Simulation summary

Task: estimate the optB88-vdW//r²SCAN+rVV10 result for (cyclopentadienyl)tris(dimethylamido)hafnium adsorbed on 2×1-reconstructed Si(100) with both atoms of each dimer terminated by one Cl apiece (surface cell area 1.18 nm²) (remark: not checked against measurements; an electron probably moves on adsorption).
Answer: molecular adsorption energy (negative if bound) -0.82 eV